Simulation summary

| compound | symmetry | system | experiment | functional | result |
|---|---|---|---|---|---|
| ZrTi2Al5 | C2/m | - | - | r2SCAN | lattice parameter along the a axis 5.658 angstrom; unit cell dimension b 5.658 angstrom; c-axis lattice parameter 8.772 angstrom |
| V10Mo | C2/m | - | - | r2SCAN | lattice parameter along the a axis 12.40 angstrom; unit cell dimension b 4.251 angstrom; c-axis lattice parameter 6.498 angstrom; mass density 6.793 g cm⁻³; mean nearest-neighbour (NN) spacing 2.543 angstrom; interaxial angle β in the conventional cell 120.2 degrees |
| Ag4TeO4S | P213 | Pb-for-Ag substitution (PbAg) (3-fold site), 1 of 16 replaced | - | r2SCAN | lattice parameter along the a axis 8.877 angstrom; ⟨d⟩ from the doped site to its 3 NNs 2.377 angstrom; per-atom volume change ΔV/V0 4.752 % |
| B20 CoSi | - | Ag-for-Si substitution (AgSi), x_Ag = 6.25% | - | r2SCAN | lattice parameter along the a axis 4.425 angstrom; ⟨d⟩ from the doped site to its 13 NNs 2.614 angstrom; per-atom volume change ΔV/V0 2.913 % |
| Sc3InS6 | R3 | As substituting for S (site 2 of 2), 16.7% As | - | HSE06 | lattice parameter along the a axis 6.616 angstrom; c-axis lattice parameter 17.63 angstrom; ⟨d⟩ from the doped site to its 4 NNs 2.780 angstrom; per-atom volume change ΔV/V0 4.212 % |
| Sc8PdCu2 | C2/m | Ag substituting for Cu, 25% Ag | - | r2SCAN | lattice parameter along the a axis 16.03 angstrom; unit cell dimension b 4.772 angstrom; c-axis lattice parameter 6.368 angstrom; ⟨d⟩ from the doped site to its 9 NNs 2.925 angstrom; per-atom volume change ΔV/V0 1.619 % |
| CdS | R3m | - | CdS (hexagonal, P63mc): density = 4.82 g/cm³ (298 K) | HSE06 | lattice parameter along the a axis 4.167 angstrom; c-axis lattice parameter 30.52 angstrom; mass density 4.705 g cm⁻³; mean nearest-neighbour (NN) spacing 2.548 angstrom; shortest interatomic contact 2.547 angstrom |
| Mo3Co | Pm-3n | - | - | PBEsol | lattice parameter along the a axis 4.830 angstrom |